Calculated properties

- Y2Pd4ZnGe3 (P-4m2): r²SCAN bulk modulus 126 GPa
- Ag2CuVTe4 (P-42m): r²SCAN+rVV10 bulk modulus 26 GPa
- CrCoPt2 (P4/mmm): r²SCAN bulk modulus 198 GPa
- Y8NiSe4S3 (R-3m): r²SCAN bulk modulus 79 GPa
- Ca3MgO4 (Pmmm): r²SCAN bulk modulus 125 GPa
- TiNiRhAu (Pmmm): r²SCAN bulk modulus 213 GPa
- RbRhSe2 (R-3m): r²SCAN bulk modulus 58 GPa
- Ag2PtF8 (C2/m): r²SCAN bulk modulus 45 GPa
- rock-salt gadolinium monoarsenide: r²SCAN+rVV10 bulk modulus 80 GPa
- Fe2Co3Ga (P-3m1): r²SCAN bulk modulus 209 GPa
- BaAu2BiSb (P21/m): r²SCAN+rVV10 bulk modulus 68 GPa
- HfPdZn4 (P6/mmm): r²SCAN bulk modulus 130 GPa